C4H8N2O4 (C2/m), +1.2% shear strain between [100] and [010] | rVV10 | calculated band gap 2.69 eV